Calculated properties

When an In atom (bonded to 5 O; 3.72 Å from the defect) at an O vacancy holding one H (charge +1; as H on metal; the missing O was bonded to 3 In; nearest metals In at 2.1 Å, In at 2.2 Å, In at 2.2 Å, In at 3.0 Å and In at 3.5 Å) in a-InGaZnO (In:Ga:Zn = 4:1:1) is calculated with r²SCAN (remark: not checked against measurements; a learned potential made the glass; without the cell's charged background, about 0.2 eV higher per unit of positive charge; with the core hole its sign may differ), the In 1s XPS binding energy shift (initial-state approximation) referenced to the mean of all In sites in the defect-free film is 0.29 eV and the defect-induced initial-state shift in the In 1s binding energy of the same atom is 0.10 eV.
We ran r²SCAN on an In atom (bonded to 5 O and 1 H; to 5 O without the defect; 1.78 Å from the defect) at an O vacancy holding one H (charge +1; as H on metal; the missing O was bonded to 3 In and 1 Zn; nearest metals In at 1.8 Å, Zn at 2.0 Å, In at 2.2 Å, Ga at 3.5 Å and Zn at 3.7 Å) in a-InGaZnO (In:Ga:Zn = 2:1:2) (remark: not checked against measurements; a learned potential made the glass; includes a lasting rearrangement of the glass; without the cell's charged background, about 0.2 eV higher per unit of positive charge; with the core hole its sign may differ) and found that its In 1s XPS binding energy shift (initial-state approximation) referenced to the mean of all In sites in the defect-free film is 0.35 eV and its defect-induced initial-state shift in the In 1s binding energy of the same atom is 0.13 eV.
We ran r²SCAN on an In atom (bonded to 6 O; to 5 O without the defect; 3.56 Å from the defect) at an O vacancy with one H 3.4 Å away (charge -1; as H on metal; the missing O was bonded to 2 In, 1 Ga and 1 Zn; the metals nearest to the vacant site are In at 1.5 Å, In at 1.8 Å, In at 2.6 Å, In at 2.8 Å and Ga at 3.4 Å) in amorphous In-Ga-Zn oxide (In:Ga:Zn = 2:3:1) (remark: not checked against measurements; a learned potential made the glass; metals trap two of the electrons, and in HSE06 such forms are almost never as stable as charge +1; without the cell's charged background, about 0.2 eV higher per unit of positive charge; with the core hole its sign may differ) and found that its In 1s XPS binding energy shift (initial-state approximation) referenced to the mean of all In sites in the defect-free film is -0.03 eV and its defect-induced initial-state shift in the In 1s binding energy of the same atom is 0.01 eV.
We ran r²SCAN on an In atom (bonded to 6 O; to 5 O without the defect; 3.68 Å from the defect) at interstitial H (charge -1; as H on metal; nearest metals In at 1.9 Å, In at 1.9 Å, In at 2.5 Å, In at 3.1 Å and In at 3.4 Å) in amorphous InZnO_x (In/Zn = 2/1) (remark: not checked against measurements; a learned potential made the glass; the structure isn't a minimum in HSE06; usually not the lowest form at this charge; includes a lasting rearrangement of the glass; without the cell's charged background, about 0.2 eV higher per unit of positive charge; with the core hole its sign may differ) and found that its In 1s XPS binding energy shift (initial-state approximation) referenced to the mean of all In sites in the defect-free film is -0.01 eV and its defect-induced initial-state shift in the In 1s binding energy of the same atom is -0.05 eV.
We ran r²SCAN on an In atom (bonded to 5 O; to 6 O without the defect; 3.57 Å from the defect) at an O vacancy holding one H (charge -1; as H on metal; the missing O was bonded to 2 In and 1 Ga; nearest metals In at 1.9 Å, Ga at 1.9 Å, In at 2.4 Å, Zn at 2.6 Å and Zn at 3.3 Å) in a-InGaZnO (In:Ga:Zn = 2:1:3) (remark: not checked against measurements; a learned potential made the glass; it may ionize in a larger cell; metals trap two of the electrons, and in HSE06 such forms are almost never as stable as charge +1; without the cell's charged background, about 0.2 eV higher per unit of positive charge; with the core hole its sign may differ) and found that its In 1s XPS binding energy shift (initial-state approximation) referenced to the mean of all In sites in the defect-free film is 0.02 eV and its defect-induced initial-state shift in the In 1s binding energy of the same atom is 0.07 eV.
We ran r²SCAN on an In atom (with a share of the trapped electrons; neighbours O at 2.13, 2.24, 2.25 and 2.31 Å; nearest metal Ga at 2.78 Å; 2.2 Å from the defect) at an O vacancy (charge 0; the missing O was bonded to 3 Ga; nearest metals Ga at 1.5 Å, In at 2.2 Å, Ga at 2.8 Å, Ga at 2.9 Å and Ga at 3.4 Å) in amorphous In-Ga oxide (In:Ga = 1:2) (remark: not checked against measurements; a learned potential made the glass; with the core hole its sign may differ) and found that its In 1s XPS binding energy shift (initial-state approximation) referenced to the mean of all In sites in the defect-free film is 0.01 eV and its defect-induced initial-state shift in the In 1s binding energy of the same atom is -0.52 eV.
We ran r²SCAN on an In atom (with a share of the trapped electrons; neighbours O at 2.16, 2.17, 2.30 and 2.36 Å; nearest metal Ga at 2.66 Å; 4.73 Å from the defect) at an O vacancy holding one H (charge -1; as H on metal; the missing O was bonded to 2 In and 1 Ga; nearest metals In at 2.0 Å, Ga at 2.2 Å, In at 2.3 Å, In at 3.4 Å and Ga at 3.6 Å) in amorphous In-Ga-Zn oxide (In:Ga:Zn = 3:1:1) (remark: not checked against measurements; a learned potential made the glass; metals trap two of the electrons, and in HSE06 such forms are almost never as stable as charge +1; without the cell's charged background, about 0.2 eV higher per unit of positive charge; with the core hole its sign may differ) and found that its In 1s XPS binding energy shift (initial-state approximation) referenced to the mean of all In sites in the defect-free film is 0.34 eV and its defect-induced initial-state shift in the In 1s binding energy of the same atom is -0.17 eV.
When an In atom (bonded to 6 O; 3.86 Å from the defect) at an O vacancy holding one H (charge -1; as H on metal; the missing O was bonded to 3 In; nearest metals In at 1.8 Å, In at 2.1 Å, In at 2.4 Å, In at 3.4 Å and In at 3.6 Å) in amorphous InZnO_x (In/Zn = 5/1) is calculated with r²SCAN (remark: not checked against measurements; a learned potential made the glass; it may ionize in a larger cell; metals trap two of the electrons, and in HSE06 such forms are almost never as stable as charge +1; without the cell's charged background, about 0.2 eV higher per unit of positive charge; with the core hole its sign may differ), the In 1s XPS binding energy shift (initial-state approximation) referenced to the mean of all In sites in the defect-free film is -0.09 eV and the defect-induced initial-state shift in the In 1s binding energy of the same atom is -0.10 eV.
When an In atom (bonded to 6 O; 3.40 Å from the defect) at an O vacancy with one H 4.4 Å away (charge +1; as H on metal; the missing O was bonded to 2 Ga and 1 Zn; the metals nearest to the vacant site are Ga at 1.8 Å, Ga at 2.0 Å, Zn at 2.7 Å, Zn at 2.9 Å and Zn at 3.2 Å) in amorphous InGaZnO4 (cooled at 3 K/ps) is calculated with r²SCAN (remark: not checked against measurements; a learned potential made the glass; without the cell's charged background, about 0.2 eV higher per unit of positive charge; with the core hole its sign may differ), the In 1s XPS binding energy shift (initial-state approximation) referenced to the mean of all In sites in the defect-free film is -0.13 eV and the defect-induced initial-state shift in the In 1s binding energy of the same atom is 0.03 eV.
When an In atom (bonded to 5 O; 3.76 Å from the defect) at an O vacancy (charge +2; the missing O was bonded to 4 In; nearest metals In at 2.4 Å, In at 2.4 Å, In at 2.4 Å, In at 2.5 Å and In at 3.1 Å) in In2O3 (amorphous) is calculated with r²SCAN (remark: not checked against measurements; a learned potential made the glass; without the cell's charged background, about 0.2 eV higher per unit of positive charge; with the core hole its sign may differ), the In 1s XPS binding energy shift (initial-state approximation) referenced to the mean of all In sites in the defect-free film is -0.07 eV and the defect-induced initial-state shift in the In 1s binding energy of the same atom is 0.37 eV.
When an In atom (bonded to 6 O; 3.96 Å from the defect) at an O vacancy with one H 3.9 Å away (charge -1; as H on metal; the missing O was bonded to 1 In and 2 Ga; the metals nearest to the vacant site are In at 1.4 Å, Ga at 1.7 Å, Zn at 2.2 Å, Ga at 2.8 Å and Zn at 3.6 Å) in amorphous In-Ga-Zn oxide (In:Ga:Zn = 1:2:1) is calculated with r²SCAN (remark: not checked against measurements; a learned potential made the glass; metals trap two of the electrons, and in HSE06 such forms are almost never as stable as charge +1; without the cell's charged background, about 0.2 eV higher per unit of positive charge; with the core hole its sign may differ), the In 1s XPS binding energy shift (initial-state approximation) referenced to the mean of all In sites in the defect-free film is 0.38 eV and the defect-induced initial-state shift in the In 1s binding energy of the same atom is 0.11 eV.
We ran r²SCAN on an In atom (neighbours O at 2.13, 2.14, 2.19, 2.23 and 2.29 Å; H at 1.95 Å; nearest metal Zn at 3.12 Å; 1.94 Å from the defect) at an O vacancy holding two H (charge 0; as two H on metals; the missing O was bonded to 3 In; nearest metals In at 1.9 Å, In at 2.3 Å, In at 2.4 Å, Zn at 3.2 Å and Zn at 3.3 Å) in amorphous InZnO_x (In/Zn = 1/1) (remark: not checked against measurements; a learned potential made the glass; includes a lasting rearrangement of the glass; with the core hole its sign may differ) and found that its In 1s XPS binding energy shift (initial-state approximation) referenced to the mean of all In sites in the defect-free film is 0.06 eV and its defect-induced initial-state shift in the In 1s binding energy of the same atom is 0.18 eV.
We ran r²SCAN on an In atom (bonded to 5 O; 2.55 Å from the defect) at an O vacancy holding one H (charge +1; as H on metal; the missing O was bonded to 1 In and 2 Ga; nearest metals Ga at 1.7 Å, Ga at 2.1 Å, In at 2.5 Å, Ga at 3.0 Å and Zn at 3.6 Å) in a-InGaZnO (In:Ga:Zn = 3:2:1) (remark: not checked against measurements; a learned potential made the glass; without the cell's charged background, about 0.2 eV higher per unit of positive charge; with the core hole its sign may differ) and found that its In 1s XPS binding energy shift (initial-state approximation) referenced to the mean of all In sites in the defect-free film is 0.20 eV and its defect-induced initial-state shift in the In 1s binding energy of the same atom is 0.03 eV.
When an In atom (bonded to 4 O and 1 H; to 5 O without the defect; 2.17 Å from the defect) at an O vacancy holding two H (charge +2; as one H on metal and a hydroxyl; the missing O was bonded to 2 In and 1 Ga; nearest metals Ga at 1.8 Å, In at 2.3 Å, In at 2.4 Å, Zn at 3.4 Å and Zn at 3.7 Å) in a-InGaZnO (In:Ga:Zn = 5:1:6) is calculated with r²SCAN (remark: not checked against measurements; a learned potential made the glass; without the cell's charged background, about 0.2 eV higher per unit of positive charge; with the core hole its sign may differ), the In 1s XPS binding energy shift (initial-state approximation) referenced to the mean of all In sites in the defect-free film is 0.70 eV and the defect-induced initial-state shift in the In 1s binding energy of the same atom is 0.36 eV.
We ran r²SCAN on an In atom (bonded to 6 O; 2.70 Å from the defect) at interstitial H (charge +1; as a hydroxyl; nearest metals Ga at 2.5 Å, In at 2.5 Å, Ga at 2.7 Å, In at 2.7 Å and Ga at 3.0 Å) in amorphous In-Ga oxide (In:Ga = 3:1) (remark: not checked against measurements; a learned potential made the glass; includes a lasting rearrangement of the glass; without the cell's charged background, about 0.2 eV higher per unit of positive charge; with the core hole its sign may differ) and found that its In 1s XPS binding energy shift (initial-state approximation) referenced to the mean of all In sites in the defect-free film is -0.27 eV and its defect-induced initial-state shift in the In 1s binding energy of the same atom is -0.07 eV.
We ran r²SCAN on an In atom (bonded to 5 O; 2.80 Å from the defect) at interstitial H (charge +1; as a hydroxyl; nearest metals Ga at 2.4 Å, Ga at 2.4 Å, In at 2.8 Å, In at 2.9 Å and Ga at 3.0 Å) in amorphous InGaO_x (In/Ga = 1/1) (remark: not checked against measurements; a learned potential made the glass; includes a lasting rearrangement of the glass; without the cell's charged background, about 0.2 eV higher per unit of positive charge; with the core hole its sign may differ) and found that its In 1s XPS binding energy shift (initial-state approximation) referenced to the mean of all In sites in the defect-free film is 0.16 eV and its defect-induced initial-state shift in the In 1s binding energy of the same atom is 0.31 eV.
When an In atom (bonded to 5 O; 3.83 Å from the defect) at interstitial H (charge +1; as a hydroxyl; nearest metals In at 2.8 Å, In at 2.9 Å, In at 2.9 Å, In at 3.0 Å and In at 3.0 Å) in a-InGaZnO (In:Ga:Zn = 10:1:1) is calculated with r²SCAN (remark: not checked against measurements; a learned potential made the glass; includes a lasting rearrangement of the glass; without the cell's charged background, about 0.2 eV higher per unit of positive charge; with the core hole its sign may differ), the In 1s XPS binding energy shift (initial-state approximation) referenced to the mean of all In sites in the defect-free film is -0.17 eV and the defect-induced initial-state shift in the In 1s binding energy of the same atom is -0.01 eV.
When an In atom (bonded to 5 O; to 6 O without the defect; 2.48 Å from the defect) at an O vacancy (charge 0; the missing O was bonded to 1 In and 3 Ga; nearest metals Ga at 1.5 Å, Ga at 2.0 Å, Ga at 2.4 Å, In at 2.5 Å and Ga at 3.2 Å) in amorphous In-Ga-Zn oxide (In:Ga:Zn = 1:4:1) is calculated with r²SCAN (remark: not checked against measurements; a learned potential made the glass; with the core hole its sign may differ), the In 1s XPS binding energy shift (initial-state approximation) referenced to the mean of all In sites in the defect-free film is 0.24 eV and the defect-induced initial-state shift in the In 1s binding energy of the same atom is 0.18 eV.
We ran r²SCAN on an In atom (bonded to 6 O; 3.88 Å from the defect) at an O vacancy (charge 0; the missing O was bonded to 1 In and 2 Ga; nearest metals In at 1.5 Å, Ga at 1.9 Å, In at 3.2 Å, Ga at 3.2 Å and Ga at 3.4 Å) in amorphous InGaO_x (In/Ga = 2/1) (remark: not checked against measurements; a learned potential made the glass; includes a lasting rearrangement of the glass; with the core hole its sign may differ) and found that its In 1s XPS binding energy shift (initial-state approximation) referenced to the mean of all In sites in the defect-free film is -0.14 eV and its defect-induced initial-state shift in the In 1s binding energy of the same atom is -0.05 eV.